First-principles data

amorphous Ga-Zn-O with Ga:Zn = 5:1, Ga atom (bonded to 4 O; 3.92 Å from the defect) at interstitial H (charge -1; as a hydroxyl; nearest metals Ga at 2.2 Å, Zn at 2.5 Å, Ga at 2.5 Å, Ga at 2.7 Å and Ga at 3.1 Å); r2SCAN (remark: not checked against measurements; a learned potential made the glass; metals trap two of the electrons; includes a lasting rearrangement of the glass; without the cell's charged background, about 0.2 eV higher per unit of positive charge; with the core hole its sign may differ); initial-state Ga 1s binding-energy shift (relative to its element's mean in the defect-free film): -0.18 eV; initial-state Ga 1s binding-energy shift (relative to the same atom without the defect): -0.21 eV